First-principles data

O vacancy in low-density a-InGaZnO4 (density 5.53 g/cm³), number of atoms: 168, sample index: 8 by HSE (remark: a learned potential made the glass; not checked against measurements; the RPA puts such levels lower in energy) => (+2/0) charge transition level below the conduction band minimum, between the most stable site of each charge state 0.15 eV